How well do first-principles methods describe Hf4Ni4Si7 (I4/mmm)?

Lattice constant a. Calculations give 12.88 Å with DFT-PBE. In the lab it is 12.87 Å (Co4Zr4Ge7 type).

Lattice constant c. Calculations give 5.105 Å with DFT-PBE. Measurements give 5.09 Å (Co4Zr4Ge7 type).